First-principles data

Calculations on the gas-phase ligand exchange YCp3 + AlH3 → YHCp2 + AlH2Cp with collision-limit rate theory on ωB97M-V//ωB97X-D3(BJ) (remark: not checked against measurements; no saddle was found, and the real rate may be far lower) yield a log10 of an upper bound on the reaction probability per collision (100 °C, high-pressure limit) of -9.9, a log10 of an upper bound on the reaction probability per collision (200 °C, high-pressure limit) of -7.0, a log10 of an upper bound on the reaction probability per collision (300 °C, high-pressure limit) of -5.1 and a log10 of an upper bound on the reaction probability per collision (400 °C, high-pressure limit) of -3.8.
Calculations on the gas-phase ligand exchange CuCl + Si(CH3)3(N(CH3)2) → Cu(N(CH3)2) + SiCl(CH3)3 with collision-limit rate theory on ωB97M-V//ωB97X-D3(BJ) (remark: not checked against measurements; no saddle was found, and the real rate may be far lower; the pair may be trapped as a complex) yield a log10 of an upper bound on the reaction probability per collision (100 °C, high-pressure limit) of -13.0, a log10 of an upper bound on the reaction probability per collision (200 °C, high-pressure limit) of -10.0, a log10 of an upper bound on the reaction probability per collision (300 °C, high-pressure limit) of -8.1 and a log10 of an upper bound on the reaction probability per collision (400 °C, high-pressure limit) of -6.8.
With collision-limit rate theory on ωB97M-V//ωB97X-D3(BJ), we obtain for the ligand-exchange pathway from MoH3Cl + AlH3 to MoH4 + AlH2Cl in the gas phase (remark: not checked against measurements; no saddle was found, and the real rate may be far lower; the pair may be trapped as a complex) a log10 of an upper bound on the reaction probability per collision (100 °C, high-pressure limit) of -0.1, a log10 of an upper bound on the reaction probability per collision (200 °C, high-pressure limit) of -0.1, a log10 of an upper bound on the reaction probability per collision (300 °C, high-pressure limit) of -0.2 and a log10 of an upper bound on the reaction probability per collision (400 °C, high-pressure limit) of -0.2.
Calculations on the ligand-exchange pathway from InH2Cl + BH3 to InH3 + BH2Cl in the gas phase with collision-limit rate theory on ωB97M-V//ωB97X-D3(BJ) (remark: not checked against measurements; no saddle was found, and the real rate may be far lower) yield a log10 of an upper bound on the reaction probability per collision (100 °C, high-pressure limit) of -3.7, a log10 of an upper bound on the reaction probability per collision (200 °C, high-pressure limit) of -2.9, a log10 of an upper bound on the reaction probability per collision (300 °C, high-pressure limit) of -2.5 and a log10 of an upper bound on the reaction probability per collision (400 °C, high-pressure limit) of -2.2.
With collision-limit rate theory on ωB97M-V//ωB97X-D3(BJ), we obtain for the ligand-exchange pathway from AlH2Cl + BH3 to AlH3 + BH2Cl in the gas phase (remark: not checked against measurements; no saddle was found, and the real rate may be far lower; the pair may be trapped as a complex) a log10 of an upper bound on the reaction probability per collision (100 °C, high-pressure limit) of -9.1, a log10 of an upper bound on the reaction probability per collision (200 °C, high-pressure limit) of -7.2, a log10 of an upper bound on the reaction probability per collision (300 °C, high-pressure limit) of -6.0 and a log10 of an upper bound on the reaction probability per collision (400 °C, high-pressure limit) of -5.1.
With collision-limit rate theory on ωB97M-V//ωB97X-D3(BJ), we obtain for the protolytic elimination of HF from Hf(NH2)2F2 + NH3 to form Hf(NH2)3F in the gas phase (remark: this method missed its lab check on rates; no saddle was found, and the real rate may be far lower) a log10 of an upper bound on the reaction probability per collision (100 °C, high-pressure limit) of -16.5, a log10 of an upper bound on the reaction probability per collision (200 °C, high-pressure limit) of -13.0, a log10 of an upper bound on the reaction probability per collision (300 °C, high-pressure limit) of -10.8 and a log10 of an upper bound on the reaction probability per collision (400 °C, high-pressure limit) of -9.1.
With collision-limit rate theory on ωB97M-V//ωB97X-D3(BJ), we obtain for the gas-phase ligand exchange NiH(tmeda)Cl + AlH3 → NiH2(tmeda) + AlH2Cl (tmeda: tetramethylethylenediamine) (remark: not checked against measurements; no saddle was found, and the real rate may be far lower; a ground state's spin is unsure; needs a change of spin, so may be far slower; the pair may be trapped as a complex) a log10 of an upper bound on the reaction probability per collision (400 °C, triplet path, high-pressure limit) of -0.1.
With collision-limit rate theory on ωB97M-V//ωB97X-D3(BJ), we obtain for the ligand-exchange pathway from ZrF4 + GeH4 to ZrHF3 + GeH3F in the gas phase (remark: not checked against measurements; no saddle was found, and the real rate may be far lower) a log10 of an upper bound on the reaction probability per collision (100 °C, high-pressure limit) of -21.6, a log10 of an upper bound on the reaction probability per collision (200 °C, high-pressure limit) of -16.8, a log10 of an upper bound on the reaction probability per collision (300 °C, high-pressure limit) of -13.6 and a log10 of an upper bound on the reaction probability per collision (400 °C, high-pressure limit) of -11.4.
Calculations on the gas-phase protolysis RuH2Cl2 + H2 → RuH3Cl + HCl with collision-limit rate theory on ωB97M-V//ωB97X-D3(BJ) (remark: this method missed its lab check on rates; no saddle was found, and the real rate may be far lower; a species has a lower, rearranged form; the pair may lose H2 instead; needs a change of spin, so may be far slower; a species is a high-lying singlet, not what would really form) yield a log10 of an upper bound on the reaction probability per collision (100 °C, singlet path, high-pressure limit) of -12.7, a log10 of an upper bound on the reaction probability per collision (200 °C, singlet path, high-pressure limit) of -9.9, a log10 of an upper bound on the reaction probability per collision (300 °C, singlet path, high-pressure limit) of -8.1 and a log10 of an upper bound on the reaction probability per collision (400 °C, singlet path, high-pressure limit) of -6.9.